## GB diffusion of Mn in the Σ5 (310)[001] symmetric tilt GB of fcc Cu
RPBE results
remark: the same calculation in r2SCAN missed its lab check
relative stability of substitutional Mn (energy above the lowest-energy Mn state there): 0.00 eV
energy of the Mn_Cu–V_Cu pair relative to the most stable Mn state there: 0.59 eV
excess energy of interstitial or interstitialcy Mn over the most favorable Mn state there: 0.26 eV